First-principles data

Compound; Space group; Case; Theory; Volume [Å³ per atom]
Sc2TeCl4; C2/c; no spin; r2SCAN+U+rVV10; 28.7
Na2TiCl6; P-31c; -; r2SCAN+U; 25.0
Nb3Be2; P4/mbm; -; DFT-r2SCAN; 14.2
antiperovskite Co3InN; -; -; DFT-r2SCAN; 11.2